Computed values

m-HfO2(-111) fluorinated to 18.3 F atoms/nm², one impact of a neutral 25 eV Xe atom, normal incidence, aim point 0.1 Å from the highest-lying Hf, line–atom distances 0.54 Å (F, 1.8 Å above top) and 0.10 Å (Hf, at top), 0 K slab, depth = distance below the highest host atom, negative when above / r2SCAN molecular dynamics (remark: one trajectory, not a mean) / projectile–nearest-atom separation at 1.3 fs 3.61 angstrom / projectile–nearest-atom separation at 11.6 fs 3.00 angstrom / projectile–nearest-atom separation at 22.3 fs 2.39 angstrom / projectile–nearest-atom separation at 33.2 fs 1.99 angstrom / projectile–nearest-atom separation at 47.1 fs 2.23 angstrom / projectile–nearest-atom separation at 63.7 fs 2.36 angstrom